DFT results

| formula | system | theory | remark | result |
|---|---|---|---|---|
| Si on the Ru site at the coincidence interface between RuAl(110) and Ta-terminated TaN(0001) in the WC structure | one solute atom per 1.51 nm², matched at 6:10 surface cells, rotated by 24.7°, TaN strained by 1.6% and -0.5% | DFT-r2SCAN | not checked against measurements; an idealized interface, with no sites tried inside the TaN; a lower, rearranged form isn't counted; the host has moments that may be an artifact; the conductor would break within itself first | free-surface segregation energy from a substitutional site in bulk RuAl (negative if bound), solute on the RuAl fracture surface -1.60 eV |
| short-circuited TaC(111)/Al0.67Sc0.33N(0001)/TaC(111) capacitor with a wurtzite film and Ta-terminated electrodes | 8 cation planes thick, ordered alloy with zigzag chains of the rarer cation, rock-salt TaC strained to fit the film, abrupt single-domain model, at the interface that the polarization points toward | r2SCAN+rVV10 | not checked against measurements | distance between the film's outermost cation plane and the first electrode plane 2.20 Å; buckling Δz of the first electrode plane 0.02 Å; Bader charge per unit area of the electrode half nearer the interface 1.58 e/nm²; mean N Bader charge (outermost N sites of the film) -2.23 e; largest outward offset of the film's N from its terminal cation layer -0.39 Å |
| gaseous AlH2(NHtBu) | name: (tert-butylamido)dihydridoaluminium | ωB97M-V//ωB97X-D3(BJ) | - | vertical IP 8.89 eV |
| ZrO2 (polar orthorhombic Pca2₁) doped with Lu on 6.25% of the cation sublattice and charge-balanced by vacancies on 1.56% of O sites | (001) film at 0% biaxial strain, one quasi-random Zr30Lu2O63 cell, single domain, axis 1 the long one and 3 along the polarization as counted from fluorite | r2SCAN+rVV10 | - | electronic (clamped-ion) part of the piezoelectric coefficient e33 0.61 C m⁻²; relaxed-ion minus clamped-ion piezoelectric constant e33 -2.05 C m⁻²; clamped-ion elastic stiffness constant c33 418 GPa |